Crystal & Symmetry & System & measured & Method & WF [eV] \\
\hline
D022 TaAl3 & I4/mmm & (112) surface & TaAl3 (phase not stated): work function = 3 eV (1500 K, approximate) & r²SCAN & 4.4 \\
(101̄0) MgZn2-type KAu₂ surface & - & - & - & r²SCAN & 2.6 \\
(011) BaPd₃Sb surface & Imma & - & - & r2SCAN+rVV10 & 3.8 \\
CoB (cobalt monoboride) & Cmcm & (101) face, nonmagnetic calculation & - & r²SCAN & 5.3 \\
(101̄1) CaNiAl₉ surface & P6₃/mmc & nonmagnetic calculation & - & r²SCAN & 4.2 \\
(210) Sc₃MgN surface & Pm3̄m & - & - & r²SCAN & 3.0 \\
(100) Hf₃ZrN₃ surface & I4̄3m & - & - & r²SCAN & 2.8 \\
Hf4NiIr & I422 & (310) surface & - & r²SCAN & 3.9 \\
(011̄2) Mn₂Ga₂Si surface & P3̄m1 & - & - & r²SCAN & 4.5 \\
Ta7Nb8PbC16 & P-1 & (10-3) surface & - & r²SCAN & 3.5 \\
ScGe (scandium monogermanide) & Pnma & (110) face & - & r²SCAN & 3.9 \\
(201) Sc₂HfSe₄ surface & Cmmm & - & - & GGA-PBEsol & 3.8 \\
(151) Pr₂Sn₃Bi surface & Cmmm & - & - & r²SCAN & 3.5 \\
Sr2InGe & P21/m & (20-1) surface & - & r²SCAN & 2.7 \\
(011̄) Hf₂MoO₆ surface & P1̄ & - & - & r2SCAN+rVV10 & 4.7 \\
(311) Ti₂WGa surface & Fm3̄m & - & - & r²SCAN & 3.8 \\
CrB-type ZrAl & Cmcm & (112) surface & - & r²SCAN & 3.9 \\
Ni2CrS4 & Imma & (110) surface & - & r²SCAN & 5.6 \\
YMg2Au3 & P-3m1 & (10-14) surface & - & r²SCAN & 3.7 \\
(101) Sc₂SiTe surface & I4₁/amd & - & - & r2SCAN+rVV10 & 4.2 \\
(110) L21 Fe₂CrAl surface & - & - & - & r²SCAN & 4.7 \\
(102) CaZn₂Ga surface & Pnma & - & - & r²SCAN & 3.0 \\
(213) NiRh₃ surface & I4/mmm & - & - & GGA-PBEsol & 5.0 \\
(101̄1) Sm-type gadolinium metal surface & - & - & Gd (P63/mmc): work function = 3.2 eV & r²SCAN & 3.2 \\